DFT results

amorphous InGaZnO4 with a low mass density of 4.75 g cm⁻³, In atom (bonded to 6 O; 2.71 Å from the defect) at an O vacancy holding two H (charge +2; as one H on metal and a hydroxyl; the missing O was bonded to 1 In, 1 Ga and 1 Zn; nearest metals Ga at 1.8 Å, In at 2.1 Å, Zn at 2.6 Å, Ga at 3.1 Å and Zn at 3.8 Å); r2SCAN meta-GGA (remark: such values missed their lab check, which had only other elements; a learned potential made the glass); C_Q (e²qQ/h) of ¹¹⁵In: -230 MHz; η (EFG): 0.22